{"formula": "Ru(0001) surface with a 1/4 ML p(2×2) oxygen adlayer in hcp hollow sites", "case": "Ga atom (bonded to 3 Cl, and to O of the surface) of intact adsorbed GaCl3, coverage 0.99 per nm²", "xc": "RPBE ΔSCF on r2SCAN+rVV10 geometries", "remark": "its lab check passed, but had no case like this; its calibration, in a metal, may not carry over; at best metastable, as a reacted form is lower", "core-level Ga 2p3/2 binding energy (from the Fermi level, calibrated to one measured line) [eV]": 1117.76}